Simulation summary

With r2SCAN meta-GGA, we obtain for Na2MnGaS4 (I-4) an electron effective mass m* of 19.00 m_e. With r2SCAN meta-GGA, we obtain for BaRh2BiSb (P2_1/m) a Bi quadrupolar coupling magnitude of 427 MHz, a Bi NQR frequency ν_NQR (highest line) of 71.2 MHz, a main component V_zz of the EFG tensor at Sb of 8.40 ×10²¹ V/m², a η_Q(Sb) of 0.71, a Sb quadrupolar coupling magnitude of 110 MHz and a Sb NQR frequency ν_NQR (highest line) of 30.6 MHz. Calculations on the 193Ir Mössbauer spectrum of LaIrCu4 (Cmmm) with r2SCAN meta-GGA yield an Ir isomer shift relative to Ir metal of 0.64 mm/s. With r2SCAN meta-GGA, we obtain for Zr6CuC4 (Cmcm) a calculated band gap of 0.00 eV.